Calculated properties

GGA-PBE run on 3C-SiC finished: E − E(P63mc, form 1) = 0.37 meV atom⁻¹
PET-OMat-S (machine-learned potential) run on Pt3NiAl4 (R3), -1.5% uniaxial strain along [11-20] finished: strain energy = 2.071 meV atom⁻¹, uniaxial stress (tension positive) = -3.139 GPa
GGA-PBEsol run on GaAlSb2 (#156), uniaxial [11-20] strain of -0.75% finished: volume = 28.8 Å³ per atom
PW91 run on KPtIn (#216) (remark: doubtful: it includes the strain energy of another functional's geometry) finished: formation energy per atom = -0.05 eV per atom
MACE-MPA-0 (machine-learned potential) run on GeSi2 (C2/m), +3.6% uniaxial strain along [100] finished: volume = 21.7 Å³ per atom
GGA-PBE run on Nb3Mn2Si (#227) finished: volume = 14.8 Å³ per atom
optB88-vdW run on tetragonal AgI, biaxial ε_∥ = +3%, (001) plane finished: calculated smallest direct gap = 1.249 eV [experiment: unstrained AgI (wurtzite, P63mc): band gap = 2.8 eV (300 K)]
revPBE run on NiHfO3 (#161) finished: max. atomic spin moment m_s = 1.477 Bohr magnetons
GGA-PBE run on TaPtS3Se, sheet, +2% biaxial strain in its plane finished: workfunction = 4.90 eV
MS2 run on MoSi3C4 (#156) finished: near-Fermi-level density of states (DOS, window half-width ≈ 0.2 eV) = 0.213 states/eV per atom
GGA-PBE run on GeSiO4 (#4) finished: volume = 15.5 Å³ per atom
r²SCAN run on SrRuO3 (#74) finished: net magnetic moment μ = 0.40 μB per atom [experiment: SrRuO3 (orthorhombic): saturation moment per atom = 0.28 μB (low temperature)]
LDA run on BaNi2PAs (#107) finished: formation energy per atom = -0.77 eV per atom
GGA-PBE run on In2NAs (#160), biaxial ε_∥ = -0.5%, (11-20) plane finished: near-Fermi-level density of states (DOS, window half-width ≈ 0.2 eV) = 0.199 states/eV per atom, strain energy = 0.470 meV atom⁻¹, average in-plane stress (tensile positive) = -0.627 GPa
GGA-PBEsol run on SnCdS2 (#123), +3% uniaxial deformation along [100], cell otherwise fixed finished: softest optical mode frequency at q = 0 (negative if unstable) = 37.24 cm-1
SevenNet-l3i5 (machine-learned potential) run on VCo2NiSi2 (#31) finished: volume = 11.7 Å³ per atom
LAK run on Ba2HfRuO6 (P4/mmm), +0.8% biaxial strain in the (001) plane (remark: not the ground state) finished: near-Fermi-level density of states (DOS, window half-width ≈ 0.2 eV) = 0.229 states/eV per atom, spin polarization near E_F = -81.84 %, max. atomic spin moment m_s = 1.577 Bohr magnetons
MACE-MPA-0 (machine-learned potential) run on BaPbGe2O6 (#123) finished: volume = 12.3 Å³ per atom
PET-OMAD-S (machine-learned potential) run on Pb2GeSi5 (#8), uniaxial [010] strain of -1% finished: strain energy = 0.520 meV atom⁻¹, uniaxial stress (tension positive) = -0.711 GPa
HSE06+D3(BJ)-ATM run on In2GaAlO6 (#187) finished: calculated smallest direct gap = 4.108 eV
GGA-PBE run on Hf3TiAl2C2 (P-3m1), +1.5% biaxial strain in the (0001) plane finished: near-Fermi-level density of states (DOS, window half-width ≈ 0.4 eV) = 0.343 states/eV per atom, strain energy = 6.736 meV atom⁻¹, average in-plane stress (tensile positive) = 4.557 GPa
LDA run on PbCdTe2 (#8) (remark: doubtful: it includes the strain energy of another functional's geometry) finished: formation energy per atom = -0.15 eV per atom
WC+U run on rutile-type VF2, (001) in-plane biaxial strain of +1%, no out-of-plane cell relaxation finished: net magnetic moment μ = 1.00 μB per atom
GGA-PBEsol run on La3Sn (#221) finished: bulk modulus B_0 = 49 GPa